{"compound": "hfac ligand transfer from SiH2OC(CF3)(CHC(CF3)(O))* to the Ir(100) surface to give SiH2*", "system": "hfac: hexafluoroacetylacetonate", "method": "r2SCAN+rVV10//rev-vdW-DF2", "remark": "the same calculation in rev-vdW-DF2 missed its lab check; the saddle is mainly another motion than the bond's breaking; further bonds break past the saddle", "activation energy (Ea) relative to the adsorbed reactant state [eV]": 0.29}
{"compound": "decomposition of adsorbed Zn(C2H5)2 to adsorbed Zn(C2H5) and adsorbed C2H5 on Ru(0001) with 9.8 preadsorbed O atoms per nm²", "system": "1.02 nm² cell", "method": "optB88-vdW//rev-vdW-DF2", "remark": "the same calculation in rev-vdW-DF2 missed its lab check on clean surfaces' barriers; it may split as it lands", "activation energy (Ea) relative to the adsorbed reactant state [eV]": 0.05}
{"compound": "Ni(CH2CHCH2)2* -> Ni(CH2CHCH2)(CH2CHCH)* + H* on δ-Ni2Si(100) with Ni termination, in the b < a < c setting", "method": "RPBE//rev-vdW-DF2", "activation energy (Ea) relative to the adsorbed reactant state [eV]": 0.82}
{"compound": "the reaction CH3CH(CH3)NH* → CH3CH(CH3)N* + H* on Al-terminated NiAl(100)", "method": "rev-vdW-DF2", "remark": "this method missed its lab check", "activation energy (Ea) relative to the adsorbed reactant state [eV]": 1.20}
{"compound": "Al(CH3)2ClI* → Al(CH3)ClI* + CH3* on the Al/Cu-terminated θ-CuAl2(101) surface", "method": "r2SCAN+rVV10//rev-vdW-DF2", "remark": "the same calculation in rev-vdW-DF2 missed its lab check; an earlier saddle may be higher", "activation energy (Ea) relative to the adsorbed reactant state [eV]": 0.82}
{"compound": "SiH2Cl2* → SiHCl2* + H* on Si-terminated tetragonal WSi2(112) with 14.5 preadsorbed Si atoms/nm²", "system": "1.24 nm² cell", "method": "r2SCAN+rVV10//rev-vdW-DF2", "remark": "the same calculation in rev-vdW-DF2 missed its lab check on clean surfaces' barriers; the surface itself rearranges; the layer rearranges into a lower form than its reference; an adsorbed state may be short-lived; the search may have missed a lower arrangement of the layer", "activation energy (Ea) relative to the adsorbed reactant state [eV]": 0.37}
{"compound": "SiClN(CH3)2(a) → N(CH3)2(a) + SiCl(a) at the Si-terminated Mo5Si3(110) surface", "method": "rev-vdW-DF2", "remark": "this method missed its lab check", "activation energy (Ea) relative to the adsorbed reactant state [eV]": 0.91}
{"compound": "dissociation step C2(a) → 2 C(a) on Ni2Al3(10-11) with an outermost Al layer", "method": "rev-vdW-DF2", "remark": "this method missed its lab check; the saddle has no imaginary mode on a rigid slab; a much lower path may exist", "activation energy (Ea) relative to the adsorbed reactant state [eV]": 1.94}